{"compound": "process WH₂Cl₂(g) + e⁻ → WH₂Cl(g) + Cl⁺(g) + 2e⁻", "method": "r2SCAN-D4//ωB97X-D3(BJ)", "remark": "not checked against measurements", "0 K thermochemical threshold energy [eV]": 17.59}
{"compound": "gas-phase dissociative ionization e⁻ + MoMe6 → MoMe5⁺ (rearranged) + CH3 + 2 e⁻", "method": "ωB97M-V//ωB97X-D3(BJ)", "remark": "not checked against measurements", "0 K thermochemical threshold energy [eV]": 7.34}